First-principles data

A Ga atom (bonded to 4 O; 3.63 Å from the defect) at interstitial H (charge -1; as H on metal; nearest metals Ga at 1.8 Å, In at 1.9 Å, Ga at 2.2 Å, Ga at 3.2 Å and Ga at 3.3 Å) in amorphous mixed oxide of indium, gallium and zinc in the atomic proportions 1:4:1 was studied in HSE06 on r²SCAN geometries (remark: such values missed their lab check; a learned potential made the glass; usually not the lowest form at this charge; includes a lasting rearrangement of the glass), where its ⁷¹Ga C_Q equals 14.6 MHz.
Within optB88-vdW//rev-vdW-DF2, CH3CH2OH(ads) on (CH3)3CN-precovered Mo(110) with a (CH3)3CN areal density of 2.9 × 10^14 cm⁻² (1.75 nm² surface supercell) (remark: the same calculation in rev-vdW-DF2 missed its lab check on clean surfaces; the clean surface's cell may differ in width) is found to have a change in E_ads with respect to the pristine surface (positive = less strongly bound) of 0.24 eV.
Within r²SCAN+rVV10, Pca2₁ HfO2 with 6.25% Mg on cation sites, compensated by vacancies on 3.12% of O sites ((001) epitaxial film, biaxial strain of -2%, alloy modelled by one Hf30Mg2O62 SQS, spatially uniform switching where the spacer layers turn polar and the polar layers turn into spacers) (remark: this method missed its lab check; real films switch at far lower fields) is found to have a homogeneous-switching coercive field from the path's steepest slope, forward of 12.8 MV/cm and an Ec,int from the path's maximum slope, backward direction of 7.1 MV/cm.
A Na atom occupying a Zn lattice site next to a Si atom occupying a Zn lattice site in wurtzite zinc(II) oxide (space group P63mc, no. 186) (charge +1, C1 symmetry, local vibrational mode: the highest of 4, mainly a stretch of O-Si) was studied in DFT-r2SCAN (remark: its lab check passed, but had no case like this), where its harmonic frequency equals 898 cm^-1, its harmonic frequency with the defect's ²⁸Si replaced by ³⁰Si equals 885 cm^-1 and its ω_harm (¹⁶O→¹⁸O, one O at 1.63 Å from defect Si) equals 872 cm^-1.
Within PBE0-D3(BJ) on r²SCAN+rVV10 geometries, one Xe atom in standard-density a-SiO2 network prepared by the bond-switch technique (most stable site in a single supercell, center 3.2 Å from the nearest unperturbed host atom, shortest guest–host distance d(Xe–O) = 3.27 Å) (remark: not checked against measurements; the glass is a bond-switching model) is found to have a ΔE_sol (free gas → dissolved state, negative if exothermic) of -0.30 eV.
A surface Cu atom (bonded to H and O, and to Si of the adsorbate; 0.7 Å below the adsorbate-free surface's top heavy atom) beside reacted trisilylamine (split into H8NSi3 (on Cu and O) and H (on Cu)) on clean Cu2O(111) (coverage 0.81 × 10¹⁴ cm⁻²) was studied in r²SCAN ΔSCF on r²SCAN+rVV10 geometries (remark: its lab check passed, but had no case like this; another termination may be more stable; the surface is metastable, as it has a lower form; other products may be lower; less sure for a transition metal in a compound), where its binding energy offset of the copper 2p3/2 photoemission peak from the substrate's own peak equals 0.62 eV, its initial-state part of BE(Cu 2p3/2) − BE(substrate Cu 2p3/2) equals 0.17 eV and its core-hole screening contribution to the Cu 2p3/2 BE shift relative to the substrate signal equals 0.45 eV.
A C atom (bonded to 3 H and C; one of 8 alike) of intact adsorbed Ti(OiPr)4 on bare MgO(100) (coverage 0.57 per nm²) was studied in r²SCAN on r²SCAN+rVV10 geometries, where its Bader effective charge of carbon in the ground state equals 0.09 e, its final-state Bader charge of C, including the core-hole charge equals -1.11 e, its Bader electrons gained by the adsorbate upon core-hole creation (overestimates the charge transfer) equals 0.13 and its initial-state ΔBE(C 1s) range across like atoms (max − min) equals 0.21 eV.
H_i defect in amorphous Ga-Sn oxide, cation ratio Ga:Sn = 1:1 (q = -1, hydroxyl with O–Ga = 1.93 Å and O–Sn = 2.11 Å, next O at 1.3 Å from H) was studied in DFT-r2SCAN (remark: a learned potential made the glass; this method's wavenumbers just missed their lab check), where its harmonic O–H bond-stretching wavenumber equals 1752 cm^-1, its O-H bond length equals 1.083 Å and its q_Bader(H) equals 0.65 e.
An O atom (bonded to 2 In and 2 Zn; 2.49 Å from the defect) at an O vacancy with one H 2.6 Å away (charge -1; as H on metal; the missing O was bonded to 1 In, 1 Ga and 2 Zn; the metals nearest to the vacant site are Ga at 1.6 Å, In at 1.7 Å, Zn at 2.2 Å, Zn at 2.3 Å and Zn at 3.6 Å) in amorphous mixed oxide of indium, gallium and zinc in the atomic proportions 2:1:1 was studied in LAK on r²SCAN geometries (remark: such values missed their lab check; a learned potential made the glass; metals trap two of the electrons, and in HSE06 such forms are almost never as stable as charge +1), where its ¹⁷O QCC (C_Q) equals 2.77 MHz.
the gas-phase ion-pair formation e⁻ + ZrCl3(hfac) → ZrCl3⁺ + hfac⁻ + e⁻ (hfac: hexafluoroacetylacetonato) was studied in PBE0-D3(BJ)//ωB97X-D3(BJ) (remark: not checked against measurements), where its thermochemical threshold at 0 K equals 8.84 eV.
Within LAK on r²SCAN geometries, an O atom (bonded to 4 In; 3.64 Å from the defect) at an O vacancy (charge +2; the missing O was bonded to 4 In; nearest metals In at 2.1 Å, In at 2.1 Å, In at 2.6 Å, In at 3.0 Å and In at 3.5 Å) in In2O3 in the amorphous state (remark: such values missed their lab check; a learned potential made the glass) is found to have a ¹⁷O QCC (C_Q) of 4.65 MHz.
An O atom (bonded to 2 Ga and 1 Zn; 2.97 Å from the defect) at interstitial H (charge -1; as H on metal; nearest metals Zn at 1.8 Å, In at 1.9 Å, Ga at 2.6 Å, Ga at 3.0 Å and In at 3.0 Å) in amorphous In-Ga-Zn oxide (In:Ga:Zn = 3:2:1) was studied in LAK on r²SCAN geometries (remark: such values missed their lab check; a learned potential made the glass; usually not the lowest form at this charge), where its ¹⁷O QCC (C_Q) equals 5.32 MHz.
Si–Si scission by aqueous HF/H3O⁺ in Si(SiH3)2F-SiH3 (Si cluster model) (3 additional explicit water molecules, 1 M preassociated etchant, associative pathway) was studied in ωB97M-V/SMD//B3LYP-D4 (remark: this method missed its lab check), where its Gibbs free energy barrier at 25 °C (largest rise from the reactants or any preceding minimum) equals 126.4 kJ mol⁻¹ and its log10 of the Eyring rate constant per bond (s⁻¹) at 25 °C and 1 M preassociated etchant equals -9.4.
Within DFT-PBEsol, a single Al adatom on Al(111) with Zr in a quarter of its top layer (remark: the same calculation in r2SCAN+rVV10 missed its lab check on metal adatoms; the added element's arrangement is assumed) is found to have an adsorption energy relative to the free atom (negative = bound) of -2.859 eV.
SiHI2 adsorbed on the CH3-precovered Si-terminated TaSi2(10-12) surface (7.9 CH3/nm²) (1.53 nm² surface supercell) was studied in rev-vdW-DF2 (remark: the surface itself rearranges; the layer has a lower arrangement that the search missed), where its smallest bond length between Si of the adsorbate and Ta of the surface equals 2.63 Å, its longest I–Si bond in the adsorbed species equals 2.66 Å and its intra-adsorbate Si–H bond length equals 1.50 Å.
An O atom (bonded to 1 Ga and 2 Zn; 3.66 Å from the defect) at an O vacancy (charge 0; the missing O was bonded to 1 Ga and 3 Zn; nearest metals Zn at 1.5 Å, Ga at 1.7 Å, Zn at 2.2 Å, Zn at 2.2 Å and Zn at 3.3 Å) in a-Ga-Zn-O (cation ratio Ga:Zn = 1:2) was studied in DFT-r2SCAN (remark: such values missed their lab check; a learned potential made the glass), where its ¹⁷O QCC (C_Q) equals 4.87 MHz and its asymmetry parameter of the nuclear quadrupole interaction equals 0.28.
Within HSE06 ΔSCF on r²SCAN+rVV10 geometries, an I atom (bonded to Hf of the surface; accepting an H bond from O) of reacted SiI4 (split into I3Si (on O) and I (on Hf)) on amorphous HfO2 surface at a coverage of 6.7 OH per nm² (coverage 0.84 × 10¹⁴ cm⁻²) (remark: not checked against measurements; one small patch, and a learned potential made the glass; other products may be lower) is found to have an I 3d5/2 XPS chemical shift referenced to the I atom bonded to Si in the free SiI4 molecule of -3.65 eV.
Within r²SCAN-D4//ωB97X-D3(BJ), the gas-phase oxidative addition Rh(C2H4)2(acac) + H2S → RhH(C2H4)2(acac)(SH) (acac: acetylacetonate) (remark: the same calculation in ωB97M-V missed its lab check on activation energies) is found to have a 298 K activation enthalpy for the singlet channel measured from the separated-reactant asymptote of 38.3 kJ mol⁻¹.
antipolar orthorhombic (Pbca) ZrO2 (clamped to the polar phase's (011) plane at -3% biaxial strain, in its own lowest orientation) was studied in DFT-PBEsol (remark: not checked against measurements), where its shortest lattice parameter of the pseudocubic cell equals 5.039 Å, its intermediate pseudo-cubic cell parameter equals 5.060 Å and its largest pseudocubic lattice parameter equals 5.099 Å.
An O atom (bonded to 4 In; 2.78 Å from the defect) at an O vacancy (charge 0; the missing O was bonded to 3 In; nearest metals In at 1.6 Å, In at 1.9 Å, In at 2.1 Å, In at 3.6 Å and In at 3.6 Å) in a-In-Zn-O (cation ratio In:Zn = 5:1) was studied in DFT-r2SCAN (remark: not checked against measurements; a learned potential made the glass; with the core hole its sign may differ), where its O 1s BE shift (initial state only) vs. mean O BE of the defect-free film equals 0.66 eV and its initial-state contribution to the O 1s binding energy shift, referenced to the same atom with no defect present equals 0.12 eV.
A Re atom occupying a Hf lattice site in 1T-hafnium disulphide was studied in r²SCAN+rVV10, where its r_min(Re–S), charge state q = +2 equals 2.23 Å, its off-center displacement of Re (charge state +2) equals 0.36 Å, its r_min(Re–S), charge state q = +1 equals 2.36 Å, its off-center displacement of Re (charge state +1) equals 0.13 Å, its r_min(Re–S), charge state q = 0 equals 2.46 Å and its off-center displacement of Re (charge state 0) equals 0.01 Å.
Within HISS, a Ge dangling bond bonded to two Si atoms and one Ge atom near the interface between SiO2 and fully relaxed Si0.75Ge0.25(001) (1.4 Å into the Si0.75Ge0.25 from interface 1, total charge 0, reaction: Ge• + H2O → Ge-OH + H) (remark: one path at one site in one model; the bonds that change differ from those named; the released atom ends up bonded, not free; more than one step, with one saddle converged; not checked against measurements) is found to have an energy of the transition state with respect to the neutral dangling bond plus free H2O of 2.18 eV.
An In atom (with a share of the trapped electrons; neighbours O at 2.23, 2.23 and 2.33 Å; nearest metal Zn at 2.84 Å; 2.91 Å from the defect) at interstitial H (charge -1; as a hydroxyl; nearest metals Ga at 2.3 Å, Ga at 2.4 Å, In at 2.8 Å, In at 2.8 Å and Zn at 2.9 Å) in amorphous In-Ga-Zn oxide (In:Ga:Zn = 1:1:2) was studied in HSE06 ΔSCF on r²SCAN geometries (remark: not checked against measurements; a learned potential made the glass; it may ionize in a larger cell; metals trap two of the electrons, and in HSE06 such forms are almost never as stable as charge +1; includes a lasting rearrangement of the glass; without the cell's charged background, about 0.2 eV higher per unit of positive charge), where its In 3d binding energy relative to the average for indium in the defect-free film equals -0.34 eV.
a Si vacancy near the interface of HfSiO4 on Si(001) (1.8 Å into the Si from interface 1, the upper (001) face of Si against HfSiO4, at a site bonded to 4 Si, Fermi level at the VBM of Si, against Si) was studied in HISS (remark: one site in one model; the defect moves or rebonds away from this site; includes a wider rearrangement of the stack; not checked against measurements), where its defect formation energy in charge state 0 equals 3.21 eV.